* C vacancy near the interface of nitrided SiO2 on the polar faces of 4H-SiC, 5.8 Å into the 4H-SiC from interface 2, the C face, (000-1), of 4H-SiC against nitrided SiO2, at a site bonded to 4 Si: HISS (remark: one site in one model; a metastable level in HSE06; the same calculation in HSE06 missed its lab check) ε(0/-1) − E_VBM, 4H-SiC 3.27 eV, ε(-1/-2) − E_VBM, 4H-SiC 3.15 eV